Computed values

Cl on O's site in amorphous InGaZnO4 of low density (5.53 g/cm³), at an O site originally bonded to Ga at 1.86 Å, Zn at 1.96 Å, In at 2.11 Å
functional: HSE06 (relaxed in HSE06)
remark: a learned potential made the glass; not checked against measurements; one site in one model
transition level below conduction band (+1/-1): -0.21 eV